r2SCAN meta-GGA run on Ga6Nb10C (#162) finished: mean imaginary dielectric constant ε₂ due to interband transitions at wavelengths of 800 to 2500 nm = 36
r2SCAN meta-GGA run on NbTi2Ge (#123) finished: mean imaginary dielectric constant ε₂ due to interband transitions at wavelengths of 800 to 2500 nm = 39